r2SCAN run on magnesium zinc sulfide (MgZn3S4) (space group I-42m, tetragonal) finished: specific heat at constant volume at 298 K = 0.512 J/g·K
r2SCAN run on zinc gallium aluminum selenide (Zn3GaAlSe6) (space group R3, rhombohedral) finished: specific heat at constant volume at 298 K = 0.335 J/g·K
r2SCAN+rVV10 run on RbPSe2S (space group Immm) finished: specific heat at constant volume at 298 K = 0.368 J/g·K
r2SCAN run on LaGa3(BO3)4 (space group R32, rhombohedral) finished: specific heat at constant volume at 298 K = 0.536 J/g·K
r2SCAN run on silver gallium aluminum oxide (Ag2GaAlO4) (space group I-4, tetragonal) finished: specific heat at constant volume at 298 K = 0.411 J/g·K
r2SCAN run on scheelite lutetium orthoniobate (space group I41/a, tetragonal) finished: specific heat at constant volume at 298 K = 0.342 J/g·K
r2SCAN+rVV10 run on K2AsH (space group Cmcm) finished: specific heat at constant volume at 298 K = 0.556 J/g·K
r2SCAN+rVV10 run on lanthanum scandium telluride (LaScTe3) (space group Pnma, orthorhombic) finished: specific heat at constant volume at 298 K = 0.213 J/g·K